Computed values

Compound; Space group; Theory; Formation enthalpy [eV atom⁻¹]
Nb3V3C4; Amm2; PET-MAD-S 1.6 (machine-learned potential); -0.29